Simulation summary

TaNbPd4 in Cmmm, -2% biaxial strain in the (001) plane by DFT-r2SCAN -> near-Fermi-level density of states (DOS, window half-width ≈ 0.2 eV) 0.497 states/eV per atom, direction-averaged in-plane stress σip (positive for tension) -10.04 GPa